rev-vdW-DF2 predicts that the band of the bend of CH bonded to two C and Ru (mixed with the C-C stretch of CH bonded to two C and Ru; the highest in wavenumber of 7 such; one mode per cell) at the reacting site after the step aniline → NHPh* + H* (aniline dissociates at a bond to H) on bare ruthenium (0001) substrate (A_cell = 1.0 nm²) (remark: not checked against measurements; the product may have lower forms) has an IR intensity per cell from the dynamic dipole normal to the surface of 0.5 km/mol.
RPBE + Boltzmann transport gives D019 Al3Y in P63/mmc (remark: the same calculation in r2SCAN missed its lab check) an electron mean free path in the a direction at 295 K, as the ρλ product over the electron-phonon resistivity of 10.1 nm, a phonon-limited electron mean free path at 295 K along the c axis, calculated as ρλ divided by the phonon-limited resistivity of 10.3 nm, a λ_e along a (current-weighted, T = 295 K) of 10.9 nm and a current-weighted electron MFP along c at 295 K of 11.1 nm.
r2SCAN-D4//ωB97X-D3(BJ) predicts that the gas-phase ion-pair formation e⁻ + Fe(CO)3(PH3) → Fe(CO)3⁻ + PH3⁺ + e⁻ (remark: not checked against measurements; a ground state's spin is unsure) has a thermodynamic energy threshold E_thr at 0 K of 9.08 eV.
DD-RSH-CAM predicts that Ge at the S position in 3R-molybdenum disulfide (site 3a, first coordination shell 3 × Mo, average site–Mo distance 2.40 Å) has a nearest-neighbor Ge-Mo distance (charge state 0) of 2.50 Å, a germanium displacement from the lattice site in the 0 charge state of 0.14 Å, a nearest-neighbor Ge-Mo distance (charge state -1) of 2.55 Å and a germanium displacement from the lattice site in the -1 charge state of 0.20 Å.
rev-vdW-DF2 with HSE06 band edges gives S at the O position in ferroelectric orthorhombic hafnium oxide (4a site coordinated by 3 Hf and 1 O, average neighbour distance 2.21 Å, with elemental reservoirs) (remark: not checked against measurements) an E_form (E_F at midgap) of 5.13 eV and a stable charge state q at midgap E_F of 0.00 e.
r2SCAN+rVV10 on rev-vdW-DF2 geometries predicts that an ordered monolayer of the carboxylic acid C13H26O2 (R-COOH → RCOO* + ½ H2, R = dodecyl) on adsorbate-free Cu(111) surface (surface density 5.21 molecules per nm², 2 in each cell) (remark: not checked against measurements) has a grafting energy per molecule from the vapour onto the ungrafted surface (favourable when negative) of -1.78 eV and a work function of the unfunctionalized surface of 4.95 eV.
HSE06 ΔSCF predicts that an O atom (bonded to 1 Zr at 1.89 Å and 1 Hf at 1.94 Å with an angle of 124°; 5.1 Å from the defect's centre; 0.1 Å into the orthorhombic Hf0.5Zr0.5O2 from the interface) at an O vacancy (charge 0; 0.7 Å into the amorphous SiO2 from the interface) in a stack of o-Hf0.5Zr0.5O2(100) on a-SiO2 (remark: atoms' shifts narrowly missed their lab check; one small model of the interface; the alloy is an ordered stand-in; atoms move off their sites; not converged with the cell's size) has an O 1s core-level shift relative to the same atom in the defect-free structure of -1.78 eV.
PBE0-D3(BJ) gives gaseous Zr(OMe)4(py) (py: pyridine) a dipole moment of the molecule, μ of 4.60 D, an E_HOMO of -7.00 eV, a calculated HOMO–LUMO gap of 5.52 eV, a zero-point vibrational correction of 671.9 kJ mol⁻¹, a S°_298 of 643 J/(mol K) and a harmonic wavenumber of the most intense infrared absorption of 1211 cm⁻¹.
PBEsol gives ZrO2:Ce (Pca2₁, Ce on 25% of cation sites) (zero external stress, random alloy modelled by one Zr24Ce8O64 SQS) (remark: not checked against measurements; the polar phase is strongly distorted) a calculated bandgap energy (counting any defect levels) of 2.0 eV.
r2SCAN+rVV10//rev-vdW-DF2 predicts that an adsorbate layer of N(CH3)2 on Al3Ti(110) with Al termination (lateral cell area: 1.4 nm²) (remark: not checked against measurements) has a mean energy of formation per adspecies at a surface density of 5.7 nm⁻², relative to CH4(g), NH3(g) and H2(g) of 1.57 eV and a mean energy of formation per adspecies at a surface density of 6.4 nm⁻², relative to CH4(g), NH3(g) and H2(g) of 1.83 eV.
ωB97M-V/SMD//B3LYP-D4 predicts that the first TS in the Si-O bond-breaking reaction of OH⁻(aq) with the SiO2 model cluster Si(OSiH3)2(OCH3)-OSiH3 (3 further explicit waters, etchant at 1 mol/L, associative path; at this point: Si-O forms) has a WBI of the Si–O bond to the leaving group of 0.72, a partial charge on the central Si from IAO population analysis of 1.89 e, a charge of the departing O atom in the intrinsic atomic orbital basis of -1.01 e and a Si-O Wiberg bond order (forming bond) of 0.18.
PBEsol ΔSCF on r2SCAN geometries predicts that a complex of P at the Se position and a H interstitial defect in 2H-tungsten diselenide (2H polytype, at the measured lattice, charge 0, atom: P with 1 H at 1.41 Å, 3 W at 2.38 Å and 1 Se at 3.05 Å, part of the defect) (remark: such values missed their lab check, which had only other elements) has a P 2p BE shift referenced to the phosphorus-on-selenium defect with charge -1 of 1.59 eV.